DFT results

DFT-LDA run on GeBi2Te4 (R3m), 2D slab, 2 layers (remark: doubtful) finished: work function = 4.45 eV